r2SCAN+rVV10//rev-vdW-DF2 gives bond scission in Co(CH₂CHCH₂)(CO)₃* to give Co(CH₂CHCH₂)(CO)₂* and CO* on Si-terminated CoSi₂(111) with a pre-existing Co adlayer of 6.1 atoms per nm² (simulation cell of 1.49 nm² in the surface plane) (remark: the same calculation in rev-vdW-DF2 missed its lab check on clean surfaces' barriers; the barrier may be far too high, as the path may not begin at the reactant's lowest pose; may include the slab's own magnetism; it binds differently on the clean surface) an energy of the transition state less that on the clean surface, both relative to the gas of -1.68 eV. HSE06 on r2SCAN geometries gives a Ga atom (neighbours O at 1.84, 1.85, 2.06 and 2.09 Å; H at 1.60 Å; nearest metal Zn at 2.98 Å; 1.6 Å from the defect) at an O vacancy holding one H (charge -1; as H on metal; the missing O was bonded to 3 In and 1 Ga; nearest metals Ga at 2.0 Å, In at 2.3 Å, In at 2.3 Å, In at 2.4 Å and Ga at 2.8 Å) in amorphous 2:3:1 indium-gallium-zinc oxide (remark: such values missed their lab check; a learned potential made the glass; it may ionize in a larger cell; metals trap two of the electrons, and in HSE06 such forms are almost never as stable as charge +1; includes a lasting rearrangement of the glass; the sign means little, as η is near 1) a quadrupole coupling C_Q of ⁷¹Ga of -25.3 MHz and a field-gradient asymmetry η of 0.90. r²SCAN predicts that diffusion of interstitial tungsten in MoP (molybdenum monophosphide) (P6̄m2) has a Bader charge of W (at the transition state) of 0.53 e, a magnetic moment of W (at the transition state) of 0 μB, a relaxation volume (at the transition state) of 21.1 Å³, a shortest W-P distance (at the transition state) of 2.26 Å and a shortest W-Mo distance (at the transition state) of 2.38 Å. ωB97X-D3(BJ) predicts that the product complex of the gas-phase ligand exchange Cu(acac)2 + BCl3 → Cu(acac)Cl + BCl2OC(CH3)(CHC(CH3)(O)) (doublet; acac: acetylacetonate) has an entropy at 298 K and 1 bar relative to the separated reactants of -168.3 J/(mol K), a Cu-Cl distance (additional bond between the two reactants) of 2.48 Å, a Cu-Cl Mayer bond order (additional bond between the two reactants) of 0.37, a total Hirshfeld charge on the first reactant's atoms of 0.55 e and a net spin population on the first reactant's atoms of 0.88.